SmSF in P4/nmm, p-type conduction by DFT-HSE06 => Seebeck coefficient at 900 K (doping 1e+18 per cm³) 707 μV/K, Seebeck coefficient at 900 K (doping 1e+19 per cm³) 509 μV/K, Seebeck coefficient at 900 K (doping 1e+20 per cm³) 313 μV/K, Seebeck coefficient at 900 K (doping 1e+21 per cm³) 140 μV/K
Al3BN4 in Cm, n-type conduction by HSE06 + SOC => Seebeck coefficient at 900 K (doping 1e+18 per cm³) -639 μV/K, Seebeck coefficient at 900 K (doping 1e+19 per cm³) -442 μV/K, Seebeck coefficient at 900 K (doping 1e+20 per cm³) -259 μV/K, Seebeck coefficient at 900 K (doping 1e+21 per cm³) -115 μV/K
BaLaCuS3 in Pnma, p-type conduction by r²SCAN + SOC (remark: The undoped crystal's own electrons and holes change the coefficient by 10 μV/K or more up to 10¹⁸ per cm³ at 900 K, and the second set's often at heavier doping and lower temperature too. Those values hang on the gap, and on giving electrons and holes the same relaxation time. r2SCAN usually makes a gap too narrow. HSE06 gives these bands a gap of 1.92 eV) => Seebeck coefficient at 900 K (doping 1e+18 per cm³) 727 μV/K, Seebeck coefficient at 900 K (doping 1e+19 per cm³) 602 μV/K, Seebeck coefficient at 900 K (doping 1e+20 per cm³) 406 μV/K, Seebeck coefficient at 900 K (doping 1e+21 per cm³) 217 μV/K
LaSb3O9 in Cmcm, p-type conduction by r²SCAN + SOC => Seebeck coefficient at 900 K (doping 1e+18 per cm³) 739 μV/K, Seebeck coefficient at 900 K (doping 1e+19 per cm³) 541 μV/K, Seebeck coefficient at 900 K (doping 1e+20 per cm³) 343 μV/K, Seebeck coefficient at 900 K (doping 1e+21 per cm³) 148 μV/K
Ge2OF2 in C2/m, p-type conduction by r²SCAN + SOC => Seebeck coefficient at 900 K (doping 1e+18 per cm³) 766 μV/K, Seebeck coefficient at 900 K (doping 1e+19 per cm³) 568 μV/K, Seebeck coefficient at 900 K (doping 1e+20 per cm³) 370 μV/K, Seebeck coefficient at 900 K (doping 1e+21 per cm³) 177 μV/K
CsAu3S2 in P-3m1, p-type conduction by HSE06 + SOC => Seebeck coefficient at 900 K (doping 1e+18 per cm³) 637 μV/K, Seebeck coefficient at 900 K (doping 1e+19 per cm³) 440 μV/K, Seebeck coefficient at 900 K (doping 1e+20 per cm³) 248 μV/K, Seebeck coefficient at 900 K (doping 1e+21 per cm³) 96 μV/K
RbVO2(SeO4)·3H2O in P21, n-type conduction by r²SCAN + SOC => Seebeck coefficient at 900 K (doping 1e+18 per cm³) -798 μV/K, Seebeck coefficient at 900 K (doping 1e+19 per cm³) -599 μV/K, Seebeck coefficient at 900 K (doping 1e+20 per cm³) -400 μV/K, Seebeck coefficient at 900 K (doping 1e+21 per cm³) -196 μV/K
alpha-arsenic, p-type conduction by HSE06 + SOC => Seebeck coefficient at 900 K (doping 1e+18 per cm³) 14 μV/K, Seebeck coefficient at 900 K (doping 1e+19 per cm³) 14 μV/K, Seebeck coefficient at 900 K (doping 1e+20 per cm³) 17 μV/K, Seebeck coefficient at 900 K (doping 1e+21 per cm³) 27 μV/K